DFT results

When Bi4PtPd2 (C2/m) is calculated with r2SCAN+rVV10, the CIELAB lightness is 86, the a* (CIELAB colour) is 0.00, the CIELAB b* is 6 and the CIE 1976 a,b chroma is 6.
When DyCo6Ge6 (P6/mmm) is calculated with DFT-r2SCAN, the CIELAB lightness is 74, the a* (CIELAB colour) is -1, the CIELAB b* is 0.00 and the CIE 1976 a,b chroma is 1.
When Ga2Zr2Y (P4/mbm) is calculated with DFT-r2SCAN, the CIELAB lightness is 71, the a* (CIELAB colour) is 6, the CIELAB b* is 2 and the CIE 1976 a,b chroma is 6.
We ran DFT-r2SCAN on Mg2SrSi (P4/nmm) and found that its CIELAB lightness is 78, its a* (CIELAB colour) is -6, its CIELAB b* is -3 and its CIE 1976 a,b chroma is 7.
When V4Ir2CN (P-3m1) is calculated with DFT-r2SCAN, the CIELAB lightness is 86, the a* (CIELAB colour) is -1, the CIELAB b* is 3 and the CIE 1976 a,b chroma is 3.
We ran r2SCAN+rVV10 on SnPdBa2 (R3m) and found that its CIELAB lightness is 73, its a* (CIELAB colour) is -3, its CIELAB b* is 17 and its CIE 1976 a,b chroma is 18.
When Al3InCu4La2 (P-4m2) is calculated with DFT-r2SCAN, the CIELAB lightness is 76, the a* (CIELAB colour) is 1, the CIELAB b* is -2 and the CIE 1976 a,b chroma is 2.
When CoNiSe4 (C2/m) is calculated with r2SCAN+rVV10, the CIELAB lightness is 78, the a* (CIELAB colour) is 0.00, the CIELAB b* is 0.00 and the CIE 1976 a,b chroma is 0.00.
We ran DFT-r2SCAN on PdCaSrSi3 (Fmmm) and found that its CIELAB lightness is 69, its a* (CIELAB colour) is 1, its CIELAB b* is 4 and its CIE 1976 a,b chroma is 4.
We ran r2SCAN+rVV10 on Y3ZrBi5 (P63/mcm) and found that its CIELAB lightness is 80, its a* (CIELAB colour) is -1, its CIELAB b* is 4 and its CIE 1976 a,b chroma is 4.
We ran DFT-r2SCAN on CaHf4N5 (R-3m) and found that its CIELAB lightness is 93, its a* (CIELAB colour) is -14, its CIELAB b* is 55 and its CIE 1976 a,b chroma is 57.
We ran DFT-r2SCAN on Ca2NbPt3Ge4 (P-4m2) and found that its CIELAB lightness is 79, its a* (CIELAB colour) is -3, its CIELAB b* is 5 and its CIE 1976 a,b chroma is 6.
We ran DFT-r2SCAN on Al4Ga (I4/mmm) and found that its CIELAB lightness is 96, its a* (CIELAB colour) is 0.00, its CIELAB b* is -1 and its CIE 1976 a,b chroma is 1.
We ran DFT-r2SCAN on Zn3Pt2Ba3 (Cmcm) and found that its CIELAB lightness is 78, its a* (CIELAB colour) is 1, its CIELAB b* is 14 and its CIE 1976 a,b chroma is 14.
We ran DFT-r2SCAN on Ca4AgIn12 (Im-3m) and found that its CIELAB lightness is 90, its a* (CIELAB colour) is 0.00, its CIELAB b* is 4 and its CIE 1976 a,b chroma is 4.
We ran DFT-r2SCAN on ScPt2Si3 (C2/m) and found that its CIELAB lightness is 74, its a* (CIELAB colour) is -1, its CIELAB b* is 0.00 and its CIE 1976 a,b chroma is 1.